First-principles data

formula & symmetry & system & method & remark & isotropic ⁶⁹Ga hyperfine coupling a [MHz] & axial ⁶⁹Ga hyperfine coupling b (A∥ = a + 2b) [MHz] \\
\hline
GaN & - & boron dopant on a gallium site paired with a missing gallium atom (B$_\text{Ga}$–v$_\text{Ga}$), charge -2, spin 1/2, about C1 symmetry, nucleus: Ga with 4 N at 1.92 to 2.00 Å, 3.26 Å from the atom with the most spin & hybrid DFT (HSE06) & the isotropic part lacks core polarization & -5.85 & 0.56 \\
ZnGaInO$_{4}$ & P2/m & missing gallium atom (v$_\text{Ga}$), Ga and Zn ordered in rows, charge -2, spin 1/2, about Cs symmetry, nucleus: Ga with 5 O at 1.81 to 2.15 Å, 2.15 Å from the atom with the most spin & PBEsol on HSE06 geometries & this charge is never the stable one; a lower, rearranged state exists; the state is in doubt; the isotropic part lacks core polarization & -39.3 & 0.25 \\
beta-Ga$_{2}$O$_{3}$ & - & missing oxygen atom (v$_\text{O}$), charge +1, spin 1/2, on the O site with 3 Ga at a mean 1.91 Å, about Cs symmetry, nucleus: Ga with 5 O at 1.90 to 2.03 Å, 3.49 Å from the atom with the most spin, mean of 2 alike & hybrid DFT (HSE06) & this charge is never the stable one; the isotropic part lacks core polarization & 89.3 & 7.46 \\